Simulation summary

Crystal, Symmetry, Functional, Result
CsLaGeTe4, "P2_1, no. 4", r²SCAN, formation energy per atom -1.08 eV atom⁻¹
HfNiH3, "Cmcm, no. 63", r²SCAN, min. optical phonon freq. 91 1/cm; highest Γ-point phonon frequency without LO–TO splitting 1364 1/cm; frequency of H vibrating in phase with its periodic images 1109 1/cm
BiThTe, P4/nmm, "r2SCAN+rVV10, for the best-conducting or the mean polarisation", lowest plasmon energy for the most conductive or the average polarisation 15.70 eV
CaCo2PdO6, "C2/m, no. 12", r²SCAN, theoretical density 5.12 g/cm^3; cohesive energy Ec 4.80 eV atom⁻¹